DFT results

Q: What does PBEsol give for Pt4TiSi3 [Pm]?
A: The shortest Pt nearest-neighbour distance is 2.363 Å and the longest center-to-vertex distance in the Pt coordination polyhedron is 2.963 Å.